Calculated properties

- MgMnO2 [P4/mmm]: r2SCAN (remark: not the ground state) net magnetic moment μ 1.2 μB per atom
- Cs2MoF5 [P4/mmm]: PBEsol+SOC (remark: not the ground state) net magnetic moment μ 0.4 μB per atom